Computed values

At the HSE06 level, magnesium-doped wurtzite ZnS (4.17% of cation sites) (0 GPa, Zn<sub>46</sub>Mg<sub>2</sub>S<sub>48</sub> quasirandom supercell, single configuration) (remark: not checked against measurements) shows an open-circuit LA velocity along c, v<sub>L</sub>^D of 5.96 km s⁻¹.
According to r2SCAN+rVV10, GaN (wurtzite), Zn content 8.33% and Hf content 8.33% of cation sites ((0001) thin film under +2% biaxial strain, one quasirandom Ga<sub>40</sub>Zn<sub>4</sub>Hf<sub>4</sub>N<sub>48</sub> supercell) (remark: not checked against measurements) has an open-circuit LA velocity along c, v<sub>L</sub>^D of 7.05 km s⁻¹.
At the r2SCAN level, GaN (wurtzite), Zn content 25% and Ge content 25% of cation sites (0 GPa, Ga<sub>24</sub>Zn<sub>12</sub>Ge<sub>12</sub>N<sub>48</sub> quasirandom supercell, single configuration) (remark: not checked against measurements) shows an open-circuit LA velocity along c, v<sub>L</sub>^D of 7.88 km s⁻¹.
At the r2SCAN+rVV10 level, wurtzite ZnO with Sc on 12.5% of the cation sites and compensating vacancies on 6.25% of the cation sites (stress-free, one quasi-random Zn39Sc6O48 cell) (remark: not checked against measurements) shows an open-circuit LA velocity along c, v<sub>L</sub>^D of 5.70 km s⁻¹.
According to LDA, wurtzite ZnO with Na on 8.33% of the cation sites and Sc on 8.33% of the cation sites (stress-free, one quasi-random Zn40Na4Sc4O48 cell) (remark: not checked against measurements) has an open-circuit LA velocity along c, v<sub>L</sub>^D of 6.09 km s⁻¹.
According to PBEsol, wurtzite GaN with Li on 8.33% of the cation sites and Zr on 16.7% of the cation sites (stress-free, one quasi-random Ga36Zr8Li4N48 cell) (remark: not checked against measurements) has an open-circuit LA velocity along c, v<sub>L</sub>^D of 6.71 km s⁻¹.
At the PBEsol level, wurtzite ZnO with Li on 8.33% of the cation sites and Y on 8.33% of the cation sites (stress-free, one quasi-random Zn40Li4Y4O48 cell) (remark: not checked against measurements) shows an open-circuit LA velocity along c, v<sub>L</sub>^D of 5.70 km s⁻¹.